r²SCAN predicts that NiCu₄Be₇ (R-3m) has a formation energy of -0.14 eV per atom.
HSE gives CsPaO₃ (Pm-3m) a formation energy of -3.16 eV per atom.
r²SCAN gives SrCa₂O₃ (P-3m1) a formation energy of -3.11 eV per atom.
r²SCAN gives LiNi4O5 (C2/m) a formation energy of -1.32 eV per atom.
rev-vdW-DF2 predicts that PdSnS (Pca2₁) has a formation energy of -0.54 eV per atom.
r²SCAN+rVV10 gives molybdenum sulfide selenide (P-3m1) a formation energy of -0.86 eV per atom.
r²SCAN predicts that ScWC (F-43m) has a formation energy of -0.22 eV per atom.
r²SCAN predicts that Dy2Ni2Sb (P4/mbm) has a formation energy of -0.68 eV per atom.
r²SCAN predicts that Sr₂AuO₃ (Immm) has a formation energy of -2.08 eV per atom.
r²SCAN gives TiGeO₄ (Pmn2₁) a formation energy of -2.56 eV per atom.
r²SCAN predicts that NdGdO₃ (Pna2₁) has a formation energy of -3.62 eV per atom.
r²SCAN predicts that ZnBe₂Te₃ (P6₃mc) has a formation energy of -0.47 eV per atom.
HSE06+D3 gives BaGeAs2 (I-42d) a formation energy of -0.71 eV per atom.
r²SCAN gives ordered SnTe₀.₂S₀.₈ (Cmc2₁) a formation energy of -0.42 eV per atom.
r²SCAN+rVV10 predicts that MgSi2P2Cl2 (R-3m) has a formation energy of -1.04 eV per atom.
r²SCAN gives YZrIn (P63/mmc) a formation energy of -0.34 eV per atom.
r²SCAN+rVV10 predicts that Bi₂Sb₂TeSe₅S₂ (Cm) has a formation energy of -0.28 eV per atom.
r²SCAN+U gives Ni₄TaNb₄Sb₃O₂₄ (P1) a formation energy of -2.27 eV per atom.
vdW-DF3-opt2 gives hafnium pentatelluride (Cmcm) a formation energy of -0.42 eV per atom.
r²SCAN predicts that La₆YCd (P-6) has a formation energy of -0.07 eV per atom.
r²SCAN+rVV10 predicts that CdInGaSnP₄ (P222) has a formation energy of -0.27 eV per atom.
r²SCAN predicts that PtSnO4 (C2/m) has a formation energy of -1.16 eV per atom.
r²SCAN gives Co₂GaGe (Fm-3m) a formation energy of -0.06 eV per atom.
r²SCAN gives Li₃Rh (Pnma) a formation energy of -0.08 eV per atom.
HSE predicts that SiTe₂O₈ (P2) has a formation energy of -1.36 eV per atom.
r²SCAN predicts that lithium triniobate (P2₁/c) has a formation energy of -2.86 eV per atom.
r²SCAN+U predicts that Ca₂FeMo₃O₁₂ (I4₁/a) has a formation energy of -2.37 eV per atom.
GGA-PBEsol predicts that Rb₂NiZn₆ (P321) has a formation energy of -0.06 eV per atom.
r²SCAN+rVV10 predicts that LiIn₂GeAs (R3m) has a formation energy of -0.32 eV per atom.
r²SCAN predicts that HfCo₈ (I4/mmm) has a formation energy of -0.01 eV per atom.
HSE gives Ag₂CuAsS₄ (C2) a formation energy of -0.21 eV per atom.
r²SCAN predicts that Ra₆IrPt₂ (C2/m) has a formation energy of -0.45 eV per atom.